LDA gives a B dopant on a Be site (B(Be)) (site 3 of 3) in Be3 S1 Te2 (#9) (1 out of 18) a calculated max. energy gap near E_F of 1.833 eV and a calculated E_LUMO − E_HOMO of 0.000 eV.
HSE06@PBE gives Cd3ZnS4 (P3m1) a calculated max. energy gap near E_F of 2.235 eV and a calculated E_LUMO − E_HOMO of 2.235 eV.